compound & system & theory & remark & shortest bond length Al-C [Å] & longest bond length Al-C [Å] & bond length Al-N (to the surface) [Å] & bond length Al-Ti (to the surface) [Å] & height above the adsorbate-free surface's top heavy atom [Å] \\
\hline
pristine TiN(100) & Al atom (in C4H10Al; bonded to 2 C, and to N and Ti of the surface) of the adsorbed product of the step AlEt3 → AlEt2* + Et*, surface coverage 0.86 nm⁻² & r2SCAN+rVV10 & the product may have lower forms & 2.00 & 2.01 & 1.92 & 2.70 & 1.9 \\